Calculated properties

formula	symmetry	case	method	remark	result
C<sub>5</sub>Nb<sub>2</sub>Si<sub>3</sub>	P3m1, No. 156	-	PBEsol+DMFT	-	highest long-lived on-site d-electron moment in the paramagnetic (PM) phase 0.133 μ_B; largest unscreened (instantaneous) d-shell local moment 1.629 μ_B
CrRh<sub>2</sub>Sn	I4/mmm, No. 139	neutral vacant Sn site (Vac<sub>Sn</sub>), 32-atom supercell	PBEsol+DMFT	-	highest long-lived on-site d-electron moment in the paramagnetic (PM) phase 3.494 μ_B; largest unscreened (instantaneous) d-shell local moment 3.737 μ_B
CCr<sub>2</sub>Rh<sub>2</sub>	R-3m, No. 166	(10-11) slab, slab thickness = 4.7 Å	PBEsol+DMFT	-	highest long-lived on-site d-electron moment in the paramagnetic (PM) phase 0.953 μ_B; largest unscreened (instantaneous) d-shell local moment 2.206 μ_B; m*/m<sub>band</sub> 1.698
Al<sub>3</sub>Co<sub>3</sub>TiW	P-4m2, No. 115	neutral vacant Ti site (Vac<sub>Ti</sub>), 32-atom supercell	PBEsol+DMFT	-	highest long-lived on-site d-electron moment in the paramagnetic (PM) phase 0.454 μ_B; largest unscreened (instantaneous) d-shell local moment 1.668 μ_B
Zr2TiN	Immm	(010) surface, 6.1 Å film	PBEsol+DMFT	-	highest long-lived on-site d-electron moment in the paramagnetic (PM) phase 0.211 μ_B; largest unscreened (instantaneous) d-shell local moment 1.615 μ_B; m*/m<sub>band</sub> 1.113
C<sub>2</sub>N<sub>5</sub>Nb<sub>6</sub>Ta	P-6m2, No. 187	-	PBEsol+DMFT	-	highest long-lived on-site d-electron moment in the paramagnetic (PM) phase 0.093 μ_B; largest unscreened (instantaneous) d-shell local moment 1.627 μ_B
AlCoIrPt	P4mm, No. 99	-	PBEsol+DMFT	-	highest long-lived on-site d-electron moment in the paramagnetic (PM) phase 1.539 μ_B; largest unscreened (instantaneous) d-shell local moment 1.891 μ_B
AlTaTiW	P4mm, No. 99	(110) slab, slab thickness = 4.6 Å	PBEsol+DMFT	-	highest long-lived on-site d-electron moment in the paramagnetic (PM) phase 0.181 μ_B; largest unscreened (instantaneous) d-shell local moment 1.608 μ_B; m*/m<sub>band</sub> 1.061
TiPdSi	Pnma	(010) surface, 3.7 Å film	PBEsol+DMFT	-	highest long-lived on-site d-electron moment in the paramagnetic (PM) phase 0.231 μ_B; largest unscreened (instantaneous) d-shell local moment 1.633 μ_B; m*/m<sub>band</sub> 1.214
Co<sub>2</sub>Fe<sub>3</sub>Ga	C2/m, No. 12	-	PBEsol+DMFT	-	highest long-lived on-site d-electron moment in the paramagnetic (PM) phase 2.163 μ_B; largest unscreened (instantaneous) d-shell local moment 2.528 μ_B
Fe<sub>3</sub>GaSn<sub>2</sub>	P6/mmm, No. 191	-	PBEsol+DMFT	-	highest long-lived on-site d-electron moment in the paramagnetic (PM) phase 1.697 μ_B; largest unscreened (instantaneous) d-shell local moment 2.278 μ_B
Al<sub>4</sub>CoCuNi<sub>2</sub>	P4mm, No. 99	neutral Ni antisite on the Al site (Ni<sub>Al</sub>) (next to 6 Al, 4 Cu and 4 Ni), 32-atom supercell	PBEsol+DMFT	-	highest long-lived on-site d-electron moment in the paramagnetic (PM) phase 0.269 μ_B; largest unscreened (instantaneous) d-shell local moment 1.317 μ_B
FeF2	C2/m	(110) surface, 6.5 Å film	PBEsol+DMFT	not the ground state	highest long-lived on-site d-electron moment in the paramagnetic (PM) phase 3.912 μ_B; largest unscreened (instantaneous) d-shell local moment 3.927 μ_B
Fe<sub>8</sub>Pt	I4/mmm, No. 139	(100) slab, slab thickness = 4.3 Å	PBEsol+DMFT	-	highest long-lived on-site d-electron moment in the paramagnetic (PM) phase 2.724 μ_B; largest unscreened (instantaneous) d-shell local moment 2.878 μ_B
CoFe<sub>6</sub>Mn	I4/mmm, No. 139	-	PBEsol+DMFT	-	highest long-lived on-site d-electron moment in the paramagnetic (PM) phase 2.141 μ_B; largest unscreened (instantaneous) d-shell local moment 2.805 μ_B
ZnO	F-43m	Ni substituting for Zn, 1 in 27	PBEsol+DMFT	-	highest long-lived on-site d-electron moment in the paramagnetic (PM) phase 1.897 μ_B; largest unscreened (instantaneous) d-shell local moment 1.927 μ_B
AgCoF<sub>4</sub>	Cmmm, No. 65	(010) slab, slab thickness = 7.2 Å	PBEsol+DMFT	not the ground state	highest long-lived on-site d-electron moment in the paramagnetic (PM) phase 2.835 μ_B; largest unscreened (instantaneous) d-shell local moment 2.865 μ_B
Rb2LiCrI6	P-3m1	(10-10) surface, 13.6 Å film	PBEsol+DMFT	-	highest long-lived on-site d-electron moment in the paramagnetic (PM) phase 3.376 μ_B; largest unscreened (instantaneous) d-shell local moment 3.555 μ_B
MnNiO<sub>6</sub>Y<sub>2</sub>	C2/m, No. 12	neutral interstitial H (H<sub>i</sub>), 40-atom supercell	PBEsol+DMFT	-	highest long-lived on-site d-electron moment in the paramagnetic (PM) phase 2.951 μ_B; largest unscreened (instantaneous) d-shell local moment 3.139 μ_B
AlMg<sub>4</sub>Rh<sub>8</sub>Si<sub>3</sub>	Pm-3m, No. 221	-	PBEsol+DMFT	-	highest long-lived on-site d-electron moment in the paramagnetic (PM) phase 0.010 μ_B; largest unscreened (instantaneous) d-shell local moment 1.085 μ_B; m*/m<sub>band</sub> 1.071
AgGa<sub>3</sub>Ti<sub>4</sub>	P4/mmm, No. 123	-	PBEsol+DMFT	-	highest long-lived on-site d-electron moment in the paramagnetic (PM) phase 0.329 μ_B; largest unscreened (instantaneous) d-shell local moment 1.690 μ_B; m*/m<sub>band</sub> 1.316
Mn<sub>2</sub>Rh<sub>3</sub>Si	Cmmm, No. 65	(010) slab, slab thickness = 6.3 Å	PBEsol+DMFT	-	highest long-lived on-site d-electron moment in the paramagnetic (PM) phase 4.098 μ_B; largest unscreened (instantaneous) d-shell local moment 4.179 μ_B
Cu<sub>3</sub>Nb<sub>2</sub>O<sub>8</sub>	P-1, No. 2	Be replacing Cu (Be<sub>Cu</sub>) (site 1 of 2), site fraction 1/6	PBEsol+DMFT	not the ground state	highest long-lived on-site d-electron moment in the paramagnetic (PM) phase 0.920 μ_B; largest unscreened (instantaneous) d-shell local moment 0.976 μ_B
Cl<sub>2</sub>Co<sub>2</sub>O<sub>4</sub>Sr<sub>3</sub>	-	(101) film, thickness of about 8 Å, with substitution of the outermost Co by Fe	PBEsol+DMFT	-	highest long-lived on-site d-electron moment in the paramagnetic (PM) phase 3.805 μ_B; largest unscreened (instantaneous) d-shell local moment 3.832 μ_B
Mo<sub>2</sub>SSe<sub>3</sub>	Pmm2, No. 25	neutral vacant Mo site (Vac<sub>Mo</sub>) (site 4 of 4), 48-atom supercell	PBEsol+DMFT	-	highest long-lived on-site d-electron moment in the paramagnetic (PM) phase 0.240 μ_B; largest unscreened (instantaneous) d-shell local moment 1.775 μ_B
ZrTiFe2	P4/mmm	(110) surface, 4.3 Å film	PBEsol+DMFT	-	highest long-lived on-site d-electron moment in the paramagnetic (PM) phase 0.752 μ_B; largest unscreened (instantaneous) d-shell local moment 1.923 μ_B; m*/m<sub>band</sub> 1.732
L12 MnNi3	Pm-3m	-	PBEsol+DMFT	-	highest long-lived on-site d-electron moment in the paramagnetic (PM) phase 3.443 μ_B; largest unscreened (instantaneous) d-shell local moment 3.623 μ_B
AlCoPt<sub>2</sub>	I4/mmm, No. 139	Ge replacing Al (Ge<sub>Al</sub>), site fraction 1/8	PBEsol+DMFT	-	highest long-lived on-site d-electron moment in the paramagnetic (PM) phase 1.553 μ_B; largest unscreened (instantaneous) d-shell local moment 1.839 μ_B
Al<sub>2</sub>CN<sub>5</sub>Ti<sub>8</sub>	P-3m1, No. 164	-	PBEsol+DMFT	-	highest long-lived on-site d-electron moment in the paramagnetic (PM) phase 0.076 μ_B; largest unscreened (instantaneous) d-shell local moment 1.540 μ_B
Au<sub>3</sub>Mn	I4/mmm, No. 139	(100) slab, slab thickness = 4.0 Å	PBEsol+DMFT	-	highest long-lived on-site d-electron moment in the paramagnetic (PM) phase 4.065 μ_B; largest unscreened (instantaneous) d-shell local moment 4.126 μ_B
chromium nitride (CrN)	I4/mmm, No. 139	Ti replacing Cr (Ti<sub>Cr</sub>), site fraction 1/16	PBEsol+DMFT	-	highest long-lived on-site d-electron moment in the paramagnetic (PM) phase 2.794 μ_B; largest unscreened (instantaneous) d-shell local moment 3.028 μ_B
Ba2MoO4	I4/mmm	neutral B interstitial, 35-atom cell	PBEsol+DMFT	-	highest long-lived on-site d-electron moment in the paramagnetic (PM) phase 1.170 μ_B; largest unscreened (instantaneous) d-shell local moment 2.006 μ_B